{"formula": "Si(100) 2×1 with both atoms of every dimer bearing one H", "case": "etch step (*Si)2(*SiH)SiH + NH3(g) → (*Si)2SiH(NH2) + *SiH2 (NH3 breaking the Si-Si dimer bond), A = 1.18 nm² per surface cell", "xc": "r²SCAN+rVV10", "remark": "this method missed its lab check on barriers", "intrinsic barrier from the adsorbed state [eV]": 0.99, "apparent activation barrier relative to the separated reactants [eV]": 0.77, "reverse activation energy [eV]": 1.12, "largest cumulative energy rise between any state and a later one on the reaction pathway [eV]": 0.99}
{"formula": "OH-terminated α-cristobalite SiO2(101), 4.9 single SiOH/nm²", "case": "reaction O-HfCl3* + NH3 → O-HfCl2(NH2)* + HCl (co-reactant's ligand exchange; following O-H* + HfCl4 → O-HfCl3* + HCl; the grafted Hf is bonded to one O and one OH of the surface), lateral cell area of 1.63 nm²", "xc": "RPBE//r²SCAN+rVV10", "remark": "r2SCAN+rVV10 missed its lab check on barriers; the saddle may be that of another motion", "forward reaction barrier from the adsorbed state [eV]": 1.51, "relative energy of the transition state (zero = separated reactants) [eV]": 0.77, "reverse reaction barrier relative to the adsorbed product state [eV]": 0.03, "overall barrier height, largest energy difference between any state and a later, higher one, counting desorption [eV]": 1.51}
{"formula": "a-Si3N4 with 4.3 NH2/nm² and 4.3 NH/nm²", "case": "etch step (*N)SiF3 + H2O(g) → *NH + SiF3(OH)(g) (H2O breaking the last Si-N back bond; once the site has reacted with 2 HF; the site also has a dative bond to *NH2), pentacoordinate Si, starting bonds 1.61/1.61/1.63 Å to F and 1.73/2.15 Å to N, dissociation of the 1.73 Å bond, 1.16 nm² per cell", "xc": "rev-vdW-DF2//r²SCAN+rVV10", "remark": "r2SCAN+rVV10 missed its lab check on barriers; its edge-sharing tetrahedra may be unusually reactive; one patch of a glass that a learned potential made; one site of one small amorphous model; the surface is metastable, as it has a lower form", "ΔE‡ relative to the adsorbed reactants [eV]": 1.14, "transition state energy ETS referenced to the free reactants [eV]": 0.73, "activation energy of the reverse reaction starting from the adsorbed products [eV]": 1.47}
{"formula": "dimerized Si0.5Ge0.5(100)-(2×1) with all dimer atoms singly capped by hydrogen", "case": "etch step (*GeH)(*Si)2SiH + HF(g) → (*Si)2SiHF + *GeH2 (HF breaking the Si-Ge dimer bond), silicon atom with starting bonds of 1.49 Å to hydrogen, 2.35 and 2.36 Å to silicon and 2.46 Å to germanium, losing the 2.46 Å bond, 1.22 nm² simulation cell", "xc": "RPBE//r²SCAN+rVV10", "remark": "r2SCAN+rVV10 missed its lab check on barriers; one random arrangement of the alloy", "ΔE‡ relative to the adsorbed reactants [eV]": 1.39, "transition state energy ETS referenced to the free reactants [eV]": 1.42, "reverse activation energy [eV]": 2.14}
{"formula": "amorphous Al2O3 with 7.2 OH per nm², carrying the product of Mo(C6H6)2 → Mo(C6H6)* + C6H6", "case": "reaction Mo(C6H6)* + H2 → MoH(C6H6·H)*, 1.11 nm² cell", "xc": "HSE06-D3(BJ)//r²SCAN+rVV10", "remark": "not checked against measurements; a lower path may exist; one patch of a glass that a learned potential made; the precursor's own reaction is doubtful; the slab has a lower form", "transition-state energy relative to the adsorbed state [eV]": 1.09, "ΔETS (vs. separated reactants) [eV]": 0.70}
{"formula": "OH-functionalized 4H-SiC(0001) with one group on each top-layer Si atom", "case": "reaction O-H* + MoCl5 → O-MoCl4* + HCl, slab cell with a surface area of 0.98 nm²", "xc": "rev-vdW-DF2//r²SCAN+rVV10", "remark": "r2SCAN+rVV10 missed its lab check on barriers; a higher saddle may lie on the way; on the hexagonally stacked one of this polytype's two terraces", "transition-state energy relative to the adsorbed state [eV]": 0.77, "ΔETS (vs. separated reactants) [eV]": 0.38}
{"formula": "clean Ru(0001) surface", "case": "reaction Ru(acac)2(CO)2 → Ru(acac)(CO)2* + acac* (Ru(acac)2(CO)2 = bis(acetylacetonato)dicarbonylruthenium), slab cell with a surface area of 1.57 nm²", "xc": "r²SCAN+rVV10", "remark": "this method missed its lab check on barriers; a higher saddle may lie on the way; crowded by its periodic images; the adsorbed molecule has a nearly broken bond", "transition-state energy relative to the adsorbed state [eV]": 0.82}
{"formula": "GaN(10-10) clean surface", "case": "reaction Hf(NMe2)4 → Hf(NMe2)3* + NMe2* (dissociative adsorption), lateral cell area of 0.99 nm²", "xc": "ωB97M-V//r²SCAN+rVV10", "remark": "r2SCAN+rVV10 missed its lab check on barriers; a higher saddle may lie on the way; crowded by its periodic images; other bonds change too", "forward reaction barrier from the adsorbed state [eV]": 0.52, "relative energy of the transition state (zero = separated reactants) [eV]": -4.56, "reverse activation energy [eV]": 0.08}
{"formula": "clean Mo(110) surface", "case": "reaction Ru(EtCp)2 → Ru(EtCp)* + EtCp* (Ru(EtCp)2 = bis(ethylcyclopentadienyl)ruthenium), slab cell with a surface area of 1.12 nm²", "xc": "rev-vdW-DF2//r²SCAN+rVV10", "remark": "r2SCAN+rVV10 missed its lab check on barriers; a higher saddle may lie on the way; crowded by its periodic images; the adsorbed molecule has a nearly broken bond", "transition-state energy relative to the adsorbed state [eV]": 0.85}
{"formula": "clean TiN(100) surface", "case": "reaction [C2H6N]* + Ru(PhEt)(Et-chd) → [C2H6N]Ru(PhEt)* + Et-chd (Ru(PhEt)(Et-chd) = (1-ethyl-1,4-cyclohexadiene)(ethylbenzene)ruthenium) at a full inhibitor layer of bis(dimethylamino)dimethylsilane (bound by SiMe2(NMe2)2 → SiC4H12N* + C2H6N*; 1.1 per nm²), slab cell with a surface area of 1.78 nm²", "xc": "rev-vdW-DF2//r²SCAN+rVV10", "remark": "not checked against measurements; from a constrained structure, not a true saddle; its electronic state is in doubt", "transition-state energy relative to the adsorbed state [eV]": 3.14}
{"formula": "clean W(110) surface", "case": "reaction C6H13S* + H2O → HexSH + OH* at a full inhibitor layer of hexanethiol (bound by HexSH → C6H13S* + ½ H2; 6.1 per nm²), slab cell with a surface area of 1.48 nm²", "xc": "r²SCAN+rVV10", "remark": "this method missed its lab check on layers' densities and losses; a higher saddle may lie on the way; an unconfirmed saddle; includes a rearrangement of the surface; the reference surface relaxed to a lower form; the saddle may be that of another motion", "transition-state energy relative to the adsorbed state [eV]": 0.92}
{"formula": "clean (001) surface of germanium with 2×1 periodicity", "case": "reaction GeCl4(g) → GeCl3* + Cl* (dissociative adsorption; the two halves go to facing atoms of two dimer rows) at whichever two nearby dimer atoms give the lowest path (bare Ge and bare Ge), lateral cell area of 2.56 nm²", "xc": "HSE06-D3(BJ)//r²SCAN+rVV10", "remark": "r2SCAN+rVV10 missed its lab check on barriers; a barrierless path may exist", "forward reaction barrier from the adsorbed state [eV]": 0.20, "relative energy of the transition state (zero = separated reactants) [eV]": -0.45, "reverse activation energy [eV]": 1.72, "max(Ej − Ei) over all states i and later states j of the reaction path [eV]": 0.20}
{"formula": "hydroxylated monoclinic HfO2(-111) with 2.3 terminal and 2.3 bridging OH/nm²", "case": "reaction O-H* + SiMe3(NC4H8) → O-SiMe3* + pyrrolidine (first ligand exchange), lateral cell area of 1.31 nm²", "xc": "rev-vdW-DF2//r²SCAN+rVV10", "remark": "r2SCAN+rVV10 missed its lab check on barriers; a lower path may exist; the barrier may be largely the molecule's release from another site", "forward reaction barrier from the adsorbed state [eV]": 0.91, "relative energy of the transition state (zero = separated reactants) [eV]": -0.16, "reverse reaction barrier relative to the adsorbed product state [eV]": 1.13, "overall barrier height, largest energy difference between any state and a later, higher one, counting desorption [eV]": 0.91}